Calculated properties

r2SCAN meta-GGA predicts that ordered YGe0.5Si0.5 in Pmc21 has an avg. Im ε_inter for λ from 800 to 2500 nm of 18.
r2SCAN meta-GGA predicts that Y8C3O2 in C2/m has an avg. Im ε_inter for λ from 800 to 2500 nm of 12.
r2SCAN meta-GGA gives Mg2AuGe in P4/mmm an avg. Im ε_inter for λ from 800 to 2500 nm of 24.
r2SCAN meta-GGA gives Mg2Pd5Zn5 in C2/m an avg. Im ε_inter for λ from 800 to 2500 nm of 39.
r²SCAN+rVV10 gives Bi3Te4 in R-3m an avg. Im ε_inter for λ from 800 to 2500 nm of 25.
r2SCAN meta-GGA predicts that Ag12Zn3In in P4/mmm has an avg. Im ε_inter for λ from 800 to 2500 nm of 23.
r2SCAN meta-GGA predicts that Nb6Si5 in Ibam has an avg. Im ε_inter for λ from 800 to 2500 nm of 43.
r2SCAN meta-GGA predicts that LaRh4Se8 in R-3m has an avg. Im ε_inter for λ from 800 to 2500 nm of 4.5.
r2SCAN meta-GGA gives Ti6NbIr5 in Immm an avg. Im ε_inter for λ from 800 to 2500 nm of 42.
r2SCAN meta-GGA gives CaPtSb in Pnma an avg. Im ε_inter for λ from 800 to 2500 nm of 18.
r2SCAN meta-GGA predicts that Pd4GeSe8 in R-3m has an avg. Im ε_inter for λ from 800 to 2500 nm of 23.
r2SCAN meta-GGA gives Sr3Pd4As4 in Immm an avg. Im ε_inter for λ from 800 to 2500 nm of 19.
r2SCAN meta-GGA gives Sc3AlN in Pm-3m an avg. Im ε_inter for λ from 800 to 2500 nm of 5.0.
r2SCAN meta-GGA predicts that SmRu2B2 in Fddd has an avg. Im ε_inter for λ from 800 to 2500 nm of 25.
r²SCAN+rVV10 gives La2MgCBi in P4/mmm an avg. Im ε_inter for λ from 800 to 2500 nm of 11.
r2SCAN meta-GGA predicts that MgRh4Ge6 in I-42m has an avg. Im ε_inter for λ from 800 to 2500 nm of 20.
r2SCAN meta-GGA predicts that SrAl2Sn2 in P-3m1 has an avg. Im ε_inter for λ from 800 to 2500 nm of 3.4.
r2SCAN meta-GGA predicts that Mg8In2Ga in C2/m has an avg. Im ε_inter for λ from 800 to 2500 nm of 68.
r2SCAN meta-GGA predicts that LaCuSiN in P4/nmm has an avg. Im ε_inter for λ from 800 to 2500 nm of 8.8.
r2SCAN meta-GGA gives RhPdPt2 in P4/mmm an avg. Im ε_inter for λ from 800 to 2500 nm of 76.
r2SCAN meta-GGA predicts that Co2RhAl3 in P4/mmm has an avg. Im ε_inter for λ from 800 to 2500 nm of 27.
r2SCAN meta-GGA predicts that Rh3BSb in P-1 has an avg. Im ε_inter for λ from 800 to 2500 nm of 40.
r2SCAN meta-GGA predicts that Ta3W4 in I4/mmm has an avg. Im ε_inter for λ from 800 to 2500 nm of 29.
r2SCAN meta-GGA predicts that NbRh6Zn5 in Cmmm has an avg. Im ε_inter for λ from 800 to 2500 nm of 31.